compound & space group & case & functional & remark & result \\
\hline
clean Cu(111) & - & O atom (in OH; bonded to H, and to 3 Cu of the surface) of the adsorbed product of the step H2O → OH* + H* (H2O dissociates at a bond to H), surface coverage 1.14 nm⁻² & r²SCAN on r²SCAN+rVV10 geometries & the product may have lower forms & ground-state Bader charge of O -1.26 e; q$_{Bader}$(O) with the core hole (hole charge included) -0.87 e; Bader electron gain ΔN of the adsorbate in response to core ionization (overestimates the transferred charge) 0.46 \\
wurtzite zinc monoxide & - & pair made of tin at the zinc position and copper at the zinc position, charge +2, spin 1/2, about C1 symmetry, nucleus: O with 1 Cu at 1.90 Å and 3 Zn at 1.97 to 2.00 Å, 1.9 Å from the atom with the most spin & r²SCAN on HSE06 geometries & in a test radical the isotropic part was over 25% off the all-electron value & isotropic part of the ¹⁷O hyperfine tensor -15.0 MHz; ¹⁷O dipolar hyperfine coupling T (A∥ = a$_{iso}$ + 2T) -13.1 MHz \\
Al2O3 on GaN(0001) & - & Al atom (bonded to 4 O at 1.73 to 1.83 Å; 2.3 Å from the defect's centre; 2.1 Å into the amorphous Al2O3 from the interface at the Ga face (0001) of GaN) at an O vacancy with added 2 H (charge +4; 1.7 Å into the amorphous Al2O3 from the interface at the Ga face (0001) of GaN) in a stack & HSE06 ΔSCF & atoms' shifts narrowly missed their lab check; one small model of the interface; the glass has partly ordered; includes a wider rearrangement of the stack; the passivant doesn't stay bonded at the defect; the frozen core made Al's shifts 12% off in test molecules & change in the same atom's Al 2p binding energy on introducing the defect 2.22 eV \\
amorphous phase of In-Ga-Zn-O with 5:1:3 cation stoichiometry & - & Zn atom (bonded to 4 O; 3.52 Å from the defect) at an O vacancy (charge 0; the missing O was bonded to 3 In and 1 Zn; nearest metals Zn at 1.7 Å, In at 2.0 Å, In at 2.2 Å, In at 2.8 Å and Zn at 3.0 Å) & r²SCAN & not checked against measurements; a learned potential made the glass; it may ionize in a larger cell; with the core hole its sign may differ & initial-state ΔBE(Zn 1s) vs. the Zn mean in the defect-free film -0.20 eV; initial-state Zn 1s core-level binding energy shift relative to the same atom in the defect-free structure 0.05 eV \\
amorphous In-Ga oxide (In:Ga = 3:1) & - & Ga atom (bonded to 4 O; 2.99 Å from the defect) at an O vacancy (charge 0; the missing O was bonded to 3 In; nearest metals In at 1.6 Å, In at 2.2 Å, In at 2.6 Å, In at 2.8 Å and Ga at 3.0 Å) & LAK on r²SCAN geometries & such values missed their lab check; a learned potential made the glass & C_Q(⁷¹Ga) 7.9 MHz \\
polar orthorhombic (Pca21) HfO$_2$ with Sc on 6.25% of the cation sites and compensating vacancies on 1.56% of the O sites & - & (111) layer under equibiaxial strain of -3%, one Hf$_{30}$Sc$_2$O$_{63}$ special quasi-random cell, domain-wall-free switching with interchange of spacer and polar sublayers & r²SCAN+rVV10 & this method missed its lab check; real films switch at far lower fields & forward intrinsic coercive field (maximum-slope estimate from the switching path) 12.0 MV/cm; homogeneous-switching coercive field from the path's steepest slope, backward 10.7 MV/cm \\
one Nb atom on defect-free freestanding single-layer 1T-PtS$_2$ & - & adatom at its adsorption site, supercell with 48 sheet atoms & HSE06+rVV10 on r²SCAN+rVV10 geometries & - & highest occupied level relative to vacuum on the atom side -5.71 eV; E$_{LUMO}$ vs. vacuum level on the side with the atom -4.86 eV \\
cubic yttrium sesquioxide & Ia$\bar{3}$ & zinc at the yttrium position, charge +2, spin 3/2, on the Y site with 6 O at a mean 2.28 Å, about C3 symmetry, nucleus: O with 1 Zn at 1.94 Å and 3 Y at 2.30 to 2.36 Å, 2.91 Å from the atom with the most spin, mean of 3 alike & HSE06 & a lower, rearranged state exists; the ground state is unsure & isotropic part of the ¹⁷O hyperfine tensor -2.08 MHz; ¹⁷O dipolar hyperfine coupling T (A∥ = a$_{iso}$ + 2T) -2.50 MHz; C$_Q$(¹⁷O) -3.29 MHz; asymmetry of the EFG tensor 0.40; Voronoi atomic spin population ρ 0.048 electrons; s-orbital spin population in the atom's PAW sphere 0.001 electrons \\
amorphous Si3N4 with 4.3 NH2 and 4.3 NH per nm² & - & etch step (*N)SiF3 + HF(g) + HF(g) → *NH + HF(g) + SiF4(g) (HF breaking the last Si-N back bond, with a second HF as the proton's relay; once the site has reacted with 2 HF; the site also has a dative bond to *NH2), at the Si that starts bonded to F at 1.61, F at 1.61, F at 1.63, N at 1.73 and N at 2.15 Å, whose 1.73 Å bond breaks, 1.16 nm² cell & HSE06-D3(BJ)//r²SCAN+rVV10 with a ωB97M-V cluster correction & not checked against measurements; one patch of a glass that a learned potential made; one site of one small amorphous model; the surface is metastable, as it has a lower form & coadsorption energy E$_{coads}$ of both reactant molecules (negative = bound) -1.40 eV \\
gaseous Ni(MeCp)H & - & name: hydrido(methylcyclopentadienyl)nickel & G0W0@ωB97X-D3(BJ)//ωB97X-D3(BJ) & not checked against measurements & binding energy of occupied level 13 counted down from the HOMO, degenerate levels counted once 12.7 eV; binding energy of occupied level 14 counted down from the HOMO, degenerate levels counted once 12.7 eV; binding energy of occupied level 15 counted down from the HOMO, degenerate levels counted once 13.1 eV; binding energy of occupied level 16 counted down from the HOMO, degenerate levels counted once 13.1 eV; binding energy of occupied level 17 counted down from the HOMO, degenerate levels counted once 13.7 eV; binding energy of occupied level 18 counted down from the HOMO, degenerate levels counted once 13.7 eV \\
amorphous phase of In-Ga-Zn-O with 1:2:1 cation stoichiometry & - & Ga atom (bonded to 4 O and 1 H; to 4 O without the defect; 1.74 Å from the defect) at an O vacancy with one H 3.9 Å away (charge -1; as H on metal; the missing O was bonded to 2 Ga and 1 Zn; the metals nearest to the vacant site are Ga at 1.3 Å, Ga at 2.1 Å, In at 2.1 Å, Ga at 3.3 Å and Ga at 3.4 Å) & HSE06 on r²SCAN geometries & such values missed their lab check; a learned potential made the glass; metals trap two of the electrons, and in HSE06 such forms are almost never as stable as charge +1 & C_Q(⁷¹Ga) -10.9 MHz \\
the reactant complex of the gas-phase ligand exchange W(CH3)3F3 + Al(CH3)3 → W(CH3)4F2 + Al(CH3)2F & - & singlet & ωB97X-D3(BJ) & - & entropy relative to the separated reactants at 298 K and 1 bar -175.9 J/(mol K); Hirshfeld fragment charge (first reactant) 0.29 e \\